Meep, on r2SCAN+rVV10 predicts that TaIr₅ (Cmmm) has an image contrast of the mask's dense lines of 92.1 % and a mask's best-focus shift between two pitches of 12.1 nm.

Meep, on r2SCAN predicts that LiTl (Fd3̄m) has an image contrast of the mask's dense lines of 95.2 % and a mask's best-focus shift between two pitches of 20.5 nm.

Meep, on r2SCAN gives AuCu3-type USn₃ an image contrast of the mask's dense lines of 91.4 % and a mask's best-focus shift between two pitches of 14.7 nm.

Meep, on r2SCAN predicts that Fe8Si (C2/m) has an image contrast of the mask's dense lines of 95.8 % and a mask's best-focus shift between two pitches of 7.9 nm.

Meep, on r2SCAN gives Fe11Co5 (P4/mmm) an image contrast of the mask's dense lines of 94.1 % and a mask's best-focus shift between two pitches of 15.4 nm.

Meep, on r2SCAN+rVV10 predicts that Pd4BiAs3 (Imm2) has an image contrast of the mask's dense lines of 93.9 % and a mask's best-focus shift between two pitches of 10.7 nm.

Meep, on r2SCAN predicts that TiW₃ (Fm3̄m) has an image contrast of the mask's dense lines of 90.1 % and a mask's best-focus shift between two pitches of 12.1 nm.

Meep, on r2SCAN predicts that Ti₂WPd (Fm3̄m) has an image contrast of the mask's dense lines of 92.5 % and a mask's best-focus shift between two pitches of 11.6 nm.